Computed values

| formula | method | remark | log10 of the forward rate constant in s⁻¹ (200 °C) | log10 of the forward rate constant in s⁻¹ (300 °C) | log10 of the forward rate constant in s⁻¹ (400 °C) | log10 of the backward rate constant in s⁻¹ (300 °C, per site at unit coverages) |
|---|---|---|---|---|---|---|
| the reaction MoH(CO)* → MoH* + CO* on Mo(110) | harmonic transition-state theory on r2SCAN+rVV10//rev-vdW-DF2 | the same calculation in rev-vdW-DF2 missed its lab check on barriers | 6.0 | 7.3 | 8.2 | 11.3 |